[r²SCAN+rVV10] amorphous HfO2 surface at a coverage of 6.7 F atoms per nm², surface F atom (bonded to Hf, and to Zr of the adsorbate; 0.8 Å below the adsorbate-free surface's top heavy atom; one of 2 alike) beside intact adsorbed ZrCl4, coverage 0.84 per nm² (remark: one small patch, and a learned potential made the glass; the surface is metastable, as it has a lower form; a bond of the surface opens): r(F-Hf) = 2.12 Å, F–Zr(ads) bond length = 2.07 Å